Calculations on an O atom (bonded to 2 In, 1 Ga and 1 Zn at 1.87 to 2.24 Å) in amorphous InGaZnO4 of low density (4.75 g/cm³) (defect-free, quenched sample 8) with r2SCAN with semicore states (remark: such values missed their lab check; a learned potential made the glass; the sign means little, as η is near 1) yield an electric quadrupole coupling constant C_Q of the O-17 nucleus of -2.65 MHz.